Calculated properties

formula, symmetry, theory, result
La2Ni2O5, C2/c, r2SCAN+U, ρ_calc 6.89 g/cm3; energy above the convex hull of competing phases 92 meV/atom
MoGa15Si8Te8, C2, r2SCAN+rVV10, ρ_calc 4.86 g/cm3; energy above the convex hull of competing phases 165 meV/atom; atomization energy per atom 3.53 eV atom⁻¹
RePt2, Immm, r²SCAN, ρ_calc 21.49 g/cm3; energy above the convex hull of competing phases 50 meV/atom; atomization energy per atom 6.41 eV atom⁻¹; DOS at the Fermi level 0.59 per eV per atom
RbBa2Bi3O9, P-3m1, r²SCAN, ρ_calc 7.78 g/cm3; energy above the convex hull of competing phases -5 meV/atom; atomization energy per atom 4.25 eV atom⁻¹; DOS at the Fermi level 0.09 per eV per atom